Simulation summary

[rev-vdW-DF2//r2SCAN+rVV10] clean molybdenum (110) surface, reaction Mo(CO)6 → Mo(CO)5* + CO* at a full inhibitor layer of butylphosphonic acid (bound by BuPO3H2 → PC4H10O3* + ½ H2; 5.9 per nm²), less one molecule per cell,, 1.54 nm² of surface per supercell (remark: not checked against measurements; from a constrained structure, not a true saddle; the reference layer relaxed to a lower form): transition-state energy (relative to the separated reactants) = 7.06 eV, activation barrier (from the adsorbed state) = 7.41 eV, shift of the transition-state energy by the inhibitor (inhibited less uninhibited surface, each at its best site) = 11.68 eV
[r2SCAN on r2SCAN+rVV10 geometries] amorphous Si2N2O, reaction Si-O + HF → Si-F + H-O of one molecule with one Si-O bond, at one 1.63 Å bond picked for a low transition state, with the attacked Si bonded to 3 O and 1 N, and the leaving O to 2 Si at an angle of 122° to the bond (remark: barely checked against measurements; a learned potential made the glass; probably about 0.2 eV too low, to judge by coupled cluster on molecules; the attacked bond doesn't fully break): transition-state energy (relative to the free gas and the empty glass) = 0.47 eV, activation barrier (from the molecule's lowest state beside the bond) = 0.89 eV